Calculated properties

In5Se5Br (Pmn21) by G0W0@r2SCAN (with r2SCAN's spin-orbit coupling added) -> calculated lowest direct G₀W₀ quasiparticle gap including SOC 1.51 eV, lowest direct bandgap relative to the fundamental bandgap (one-shot GW with spin-orbit interaction) 0.10 eV